DFT results

Crystal & Space group & Case & Theory & Surface energy [J/m2] \\
\hline
(100) La$_{3}$As$_{2}$S surface & Immm, No. 71 & 8.5 Å slab & r²SCAN & 1.20 \\